First-principles data

amorphous gallium zinc oxide with an atomic Ga:Zn ratio of 5:1, Ga atom (bonded to 4 O at 1.78 to 1.89 Å), non-defective cell, melt-quench realization 5 by HSE06 on r2SCAN geometries (remark: such values missed their lab check; a learned potential made the glass) => quadrupole coupling C_Q of ⁷¹Ga -23.4 MHz